{"formula": "Ni2Pd6Cu3", "sg": "P-1, No. 2", "xc": "DFT (r2SCAN)", "on-site magnetic moment m_Ni [Bohr magnetons]": 1.11}
{"formula": "YZnAl3", "sg": "I4mm, No. 107", "xc": "DFT (r2SCAN)", "Y-site Vzz [×10²¹ V/m²]": 3.45, "EFG asymmetry parameter η at the Y site": 0.00, "Zn-site Vzz [×10²¹ V/m²]": -0.30, "EFG asymmetry parameter η at the Zn site": 0.00, "Zn quadrupolar coupling magnitude [MHz]": 0.898, "max. NQR freq. (Zn) [MHz]": 0.269}